* C54 TiSi2(001)-on-C54 TiSi2(001) contact with 3.4 × 10¹⁴ atoms cm⁻² of interfacial carbon, close-packed rows parallel across the stack, lowermost layer listed first, axes a, b, c in order of increasing length: r²SCAN (remark: an idealized interface) net Bader charge per area of the C -9.1 e/nm²